Simulation summary

Compound  System  Method  Remark  Result
methylated amorphous SiO₂ as a model for SiOCH, with 2.8 Si–CH₃ nm⁻² and 1.4 OH nm⁻²  reaction O-H* + Ru(EtCp)(dmpd) → O-Ru(dmpd)* + EtCpH (Ru(EtCp)(dmpd) = (2,4-dimethylpentadienyl)(ethylcyclopentadienyl)ruthenium), 1.45 nm² cell, gas at 10 Pa  transition-state theory on ωB97M-V//r2SCAN+rVV10  r2SCAN+rVV10 missed its lab check on sticking probabilities; one patch of a glass that a learned potential made; the product can fall back, so it assumes a further step that takes 1 s; the slab may have a lower form; with estimated vibrations  log10(net TOF / s⁻¹) at 150 °C, without competing reactions -20.3; log10(net TOF / s⁻¹) at 250 °C, without competing reactions -18.5; log10(net TOF / s⁻¹) at 350 °C, without competing reactions -15.6; log10(net TOF / s⁻¹) at 450 °C, without competing reactions -13.4
aqueous-phase [Ga(C₂H₅O₇P₂)(OH)(H₂O)₂]−  trigonal bipyramidal, singlet, ligand bound by 2 phosphoryl O, protonated at alcohol O and phosphoryl O; ligand, in any protonation state: 1-hydroxyethane-1,1-diphosphonate  ωB97M-V/SMD//B3LYP-D4 with no outer waters  -  IAO partial charge of Ga 1.34 e; intrinsic atomic orbital charge on the 1-hydroxyethane-1,1-diphosphonate ligand -2.10 e; average H2O ligand charge (IAO) 0.14 e; hydroxo ligand charge q(OH) from IAO population analysis -0.52 e; maximum hydrogen IAO charge 0.434 e
bare Ir(111)  C atom (bonded to F and 2 C, and to Ir of the surface; one of 2 alike) of intact adsorbed hexafluorobutadiene, coverage 0.98 per nm²  PBEsol ΔSCF on r2SCAN+rVV10 geometries  its lab check passed, but had no case like this  C 1s core-level binding energy (CLBE, Fermi-level reference, aligned to one measured peak) 285.52 eV
HfO₂/SiO₂ gate stack on Si₀.₇₅Ge₀.₂₅(001) biaxially strained to Si  O atom (bonded to 2 Si at 1.65 to 1.66 Å with an angle of 139°; 2.6 Å from the defect's centre; 2.9 Å into the amorphous SiO2 from the Si0.75Ge0.25/SiO2 interface at the channel's upper face) at an O vacancy (charge 0; 2.2 Å into the amorphous SiO2 from the Si0.75Ge0.25/SiO2 interface at the channel's upper face) in a stack  HSE  one small model of the interface; the alloy is an ordered stand-in  oxygen partial atomic charge (IAO scheme, ground state) -0.91 e
reactant complex of the gas-phase reaction Hf(MeCp)2(CH3)2 + HOSiH2OSiH2OH → Hf(OSiH2OSiH2OH)(MeCp)(CH3)2 + MeCpH  singlet; second reactant: a molecular model of a pair of neighbouring silanols; surface modeled: silica; MeCpH: 1-methylcyclopentadiene  r2SCAN-D4//ωB97X-D3(BJ)  not checked against measurements  relative enthalpy ΔH at 298 K (isolated reactants taken as zero) -32.3 kJ/mol
hydroxylated α-Al2O3(0001), with 15.3 bridging OH per nm²  band of the Al-O stretch of OH bonded to two Al and Hf (mixed with the motion of the slab's own bonds; bend of OH bonded to two Al; the lower in wavenumber of 2 such; one mode per cell) at the reacting site after the step O-H* + O-HfCl3* → (O)2HfCl2* + HCl (earlier: HfCl4 binds at O-H and loses Cl as HCl), 1.4 nm² cell  GGA-PBEsol  such values missed their lab check in r2SCAN+rVV10; the product may have lower forms; less sure, as it couples to atoms that were held  vibrational frequency in the harmonic approximation 597 cm⁻¹
vacuum-separated HfO₂ (001) slab containing 6 cation planes and constructed from the non-centrosymmetric orthorhombic structure (space group Pca2_1)  polar axis c, with 1 × (3 O replaced by 2 N) on each face per 26 Å² cell, faces named by its polarization as cut  r2SCAN+rVV10  not checked against measurements; the film left that phase as it relaxed, and what it became depends on the search  relaxation of the metal-layer spacing d_1,2 compared with the bulk crystal (first layer on the positive side of the polarization) -3.9 %; relaxation of the metal-layer spacing d_2,3 compared with the bulk crystal (first layer on the positive side of the polarization) 3.1 %; relaxation of the metal-layer spacing d_3,4 compared with the bulk crystal (first layer on the positive side of the polarization) 3.8 %; relaxation of the metal-layer spacing d_4,5 compared with the bulk crystal (first layer on the positive side of the polarization) 2.7 %; relaxation of the metal-layer spacing d_5,6 compared with the bulk crystal (first layer on the positive side of the polarization) -11.2 %
gas-phase dissociative electron attachment e⁻ + RhCp(CO)(CNMe) → Rh(CO)(CNMe) + Cp⁻  CNMe: methyl isocyanide  PBE0-D3(BJ)//ωB97X-D3(BJ)  not checked against measurements  E_th (thermochemical, 0 K) 1.77 eV
H₂* ⟶ 2 H* on Al₃Ti(110) with Al termination  -  r2SCAN+rVV10//rev-vdW-DF2  not checked against measurements  ΔE_rxn (species adsorbed separately) -0.32 eV
Si(100)-(2×1):H, one H per surface dimer atom  reaction Si-H* + SiMe3(OEt) → Si-SiMe3* + EtOH (ligand exchange on a hydrogen-ended surface), 1.18 nm² cell  r2SCAN+rVV10  -  transition-state interatomic distance of the H–O bond made in the reaction 0.99 Å; TS distance between the two Si atoms that become bonded 2.83 Å; R(Si-H) in the transition-state geometry, bond broken 2.29 Å; R(Si-O) in the transition-state geometry, bond broken 1.93 Å; lower bound on the imaginary frequency of the transition state 110 cm⁻¹
the aqueous cleavage of the Si-N bond of Si(NH2)3-N(SiH3)2 (a cluster model of silicon nitride) by water  3 further explicit waters, in pure water, associative path  ωB97M-V/SMD//B3LYP-D4  this method missed its lab check  electronic energy change on forming the reactant complex from the isolated reactants -36.1 kJ/mol; ΔE_elec of TS1 (Si-O formation) vs. separated reactants 32.5 kJ/mol; electronic energy of INT1 (adduct) relative to the isolated reactants -64.2 kJ/mol; electronic energy of the second transition state (hydrogen transfer) with respect to the isolated reactants 4.3 kJ/mol; relative electronic energy of the second intermediate (adduct, separated reactants set to zero) 0.6 kJ/mol; ΔE_el of the Si–N bond-breaking transition state TS3 vs. separated reactants 13.8 kJ/mol
removal of NCO from gaseous SiCl(NCO) to leave SiCl  -  PBE0-D3(BJ)//ωB97X-D3(BJ)  not checked against measurements  bond strength (BDE, 0 K) 4.67 eV